Simulation summary

orthorhombic Hg₄BeSe₄Te [No. 44] by r²SCAN → computed band gap 0.00 eV
Ba3InO [Pm-3m], +1% biaxial strain in the (001) plane by PBEsol → computed band gap 0.00 eV
WVSi4 [P4/nmm] by PBEsol → lowest zone-center optical phonon frequency (negative if imaginary) 105.9 1/cm, phonon-induced electrical resistivity parallel to the basal plane at 300 K 13.75 μΩ·cm, ρ_ph(300 K) along c 41.93 μΩ·cm, total EPC strength λ 0.173, conduction-electron mean free path at 300 K 12.83 nm
rhombohedral CaMg₃Ge₈ [No. 166] by HSE06 → mean density of states in a window of roughly ±0.4 eV centred on E_F 0.172 states/eV per atom
orthorhombic Y₂PtGe [No. 38] by HSE06 → volume 22.6 Å3/atom
orthorhombic HfMoZrCN₂ [No. 63] by PET-OMat-S (machine-learned potential) → E_form -1.04 eV per atom
monoclinic ordered Ba₀.₂₅Ca₀.₇₅ZnGe [No. 12], ε_[001] = -0.8%, uniaxial by PBEsol → lowest zone-center optical phonon frequency (negative if imaginary) 52.83 1/cm
Mg2Nb2S7 [C2/m] by SevenNet-0 (machine-learned potential) → bulk modulus B 41 GPa